Simulation summary

LuNbO4 (space group P2/c)
functional: GW (G0W0@r2SCAN)
computed smallest direct gap: 5.66 eV
Z(VBM): 0.77
spectral weight of the quasiparticle peak at the CBM: 0.80
computed energy gap including spin-orbit interaction: 5.38 eV
computed minimum vertical band gap in the presence of SOC: 5.63 eV

Co₄Ca₃O₉ (space group P1, #1)
functional: HSE06
computed smallest direct gap: 2.92 eV

PaLi₂GeSe₄ (space group P2/m, #10)
functional: HSE06
computed smallest direct gap: 1.52 eV

MnAuBr4 (space group P-1)
functional: r2SCAN+U+rVV10
computed smallest direct gap: 0.49 eV
computed energy gap including spin-orbit interaction: 0.41 eV

K₃SeBrF₆ (space group P4/mbm, #127)
functional: r²SCAN
computed smallest direct gap: 4.57 eV

Mg3ZnO4 (space group P4/mmm)
functional: GW (G0W0@r2SCAN)
computed smallest direct gap: 6.53 eV
Z(VBM): 0.79
spectral weight of the quasiparticle peak at the CBM: 0.85
computed energy gap including spin-orbit interaction: 5.38 eV
computed minimum vertical band gap in the presence of SOC: 6.52 eV

CuNa₂CsCl₄ (space group Cmcm, #63)
functional: r2SCAN+rVV10
computed smallest direct gap: 2.94 eV

Ag8SiSe6 (space group Pmn21)
functional: HSE06
computed smallest direct gap: 1.02 eV
computed energy gap including spin-orbit interaction: 0.93 eV
measured: Ag8SiSe6 (β''): optical gap = 0.97 eV (295 K, absorption edge)

C₅H₁₁Cl₂NO₂PtS (space group P1, #1)
functional: HSE06
computed smallest direct gap: 4.51 eV
computed energy gap including spin-orbit interaction: 4.31 eV
computed minimum vertical band gap in the presence of SOC: 4.31 eV

C₉H₇ClN₂O₂ (space group P1̄, #2)
functional: r2SCAN+rVV10
computed smallest direct gap: 1.82 eV

NaNi(SO₄)F·2H₂O (space group P2₁/m, #11)
functional: HSE06
computed smallest direct gap: 6.21 eV

CrBaO₄ (space group Pnma, #62)
functional: r²SCAN
computed smallest direct gap: 3.26 eV
measured: band gap = 2.6 eV